RbAg3Mg4Sb4 (I4mm) was studied in PET-OMAD-S (machine-learned potential), where its Debye temperature Θ$_D$ from the average sound velocity equals 166.4 K.
RbBe4As3 (P4/mmm) was studied in PBEsol, where its Debye temperature Θ$_D$ from the average sound velocity equals 364.9 K.
GdSH (P63/mmc) was studied in r2SCAN, where its Debye temperature Θ$_D$ from the average sound velocity equals 424.4 K.
Within PBEsol, ordered ZnSn$_{0.5}$Ge$_{0.5}$O$_3$ (R3) is found to have a Debye temperature Θ$_D$ from the average sound velocity of 410.7 K.
Within PBEsol, Ta$_2$NbSb (Ama2) is found to have a Debye temperature Θ$_D$ from the average sound velocity of 332.4 K.
ordered In$_{0.5}$Al$_{0.5}$Pb (P4/mmm) was studied in PBEsol, where its Debye temperature Θ$_D$ from the average sound velocity equals 123.7 K.
PdCuAl$_2$ (P4/mmm) was studied in HSE06, where its Debye temperature Θ$_D$ from the average sound velocity equals 395.3 K.
Within SOGGA11, ZrSiC$_2$ (P3m1) is found to have a Debye temperature Θ$_D$ from the average sound velocity of 479.4 K.